Pd13Fe3 (Amm2, No. 38) | r2SCAN | mean Bader basin volume (Fe): 10.7 Å³ | mean Bader basin volume (Pd): 15.4 Å³
UPbLiS4 (Imma, No. 74) | r2SCAN | mean Bader basin volume (Li): 4.0 Å³ | mean Bader basin volume (Pb): 24.2 Å³ | mean Bader basin volume (U): 18.9 Å³ | mean Bader basin volume (S): 30.9 Å³
BiGaSr2P (P21/m, No. 11) | r2SCAN+rVV10 | mean Bader basin volume (Sr): 21.4 Å³ | mean Bader basin volume (Ga): 25.1 Å³ | mean Bader basin volume (Bi): 50.7 Å³ | mean Bader basin volume (P): 36.0 Å³
Ir3MoHf4 (I4/mmm, No. 139) | r2SCAN | mean Bader basin volume (Hf): 12.7 Å³ | mean Bader basin volume (Mo): 19.3 Å³ | mean Bader basin volume (Ir): 23.1 Å³
PdRb2Cl2F4 (I4/mmm, No. 139) | r2SCAN | mean Bader basin volume (Rb): 26.2 Å³ | mean Bader basin volume (Pd): 11.0 Å³ | mean Bader basin volume (Cl): 28.0 Å³ | mean Bader basin volume (F): 15.6 Å³
CoFeZrSc (P4mm, No. 99) | r2SCAN | mean Bader basin volume (Sc): 11.0 Å³ | mean Bader basin volume (Zr): 14.2 Å³ | mean Bader basin volume (Fe): 19.1 Å³ | mean Bader basin volume (Co): 19.5 Å³
Tl2PbMnBr6 (R-3) | r2SCAN+U+rVV10 | mean Bader basin volume (Tl): 34.4 Å³ | mean Bader basin volume (Pb): 24.9 Å³ | mean Bader basin volume (Mn): 12.1 Å³ | mean Bader basin volume (Br): 37.3 Å³
Pb3La5 (P63/mcm, No. 193) | r2SCAN | mean Bader basin volume (La): 29.4 Å³ | mean Bader basin volume (Pb): 45.9 Å³
SnPt2Ba (Pmmn, No. 59) | r2SCAN | mean Bader basin volume (Ba): 28.0 Å³ | mean Bader basin volume (Pt): 26.3 Å³ | mean Bader basin volume (Sn): 23.1 Å³
MoK2Cl6 (C2/m, No. 12) | r2SCAN+U+rVV10 | mean Bader basin volume (K): 21.3 Å³ | mean Bader basin volume (Mo): 12.2 Å³ | mean Bader basin volume (Cl): 29.8 Å³
Bi2Sr6O11 (P1, No. 1) | r2SCAN | mean Bader basin volume (Sr): 17.3 Å³ | mean Bader basin volume (Bi): 13.9 Å³ | mean Bader basin volume (O): 16.2 Å³
C18H8BrCl2F3N4 (P-1, No. 2) | r2SCAN+rVV10 | mean Bader basin volume (C): 9.6 Å³ | mean Bader basin volume (H): 6.0 Å³ | mean Bader basin volume (N): 15.9 Å³ | mean Bader basin volume (Br): 35.8 Å³ | mean Bader basin volume (Cl): 30.1 Å³ | mean Bader basin volume (F): 15.6 Å³
Cu2BaSiSe4 (I222, No. 23) | r2SCAN+rVV10 | mean Bader basin volume (Ba): 27.2 Å³ | mean Bader basin volume (Cu): 16.9 Å³ | mean Bader basin volume (Si): 8.3 Å³ | mean Bader basin volume (Se): 32.1 Å³
La4As2Cl3 (P-3m1, No. 164) | r2SCAN+rVV10 | mean Bader basin volume (La): 23.8 Å³ | mean Bader basin volume (As): 34.0 Å³ | mean Bader basin volume (Cl): 31.2 Å³
Nb2Au (I4/mmm) | r2SCAN | mean Bader basin volume (Nb): 16.4 Å³ | mean Bader basin volume (Au): 20.0 Å³
YAcB2O6 (C2/c, No. 15) | r2SCAN | mean Bader basin volume (Y): 12.2 Å³ | mean Bader basin volume (Ac): 21.0 Å³ | mean Bader basin volume (B): 1.6 Å³ | mean Bader basin volume (O): 14.8 Å³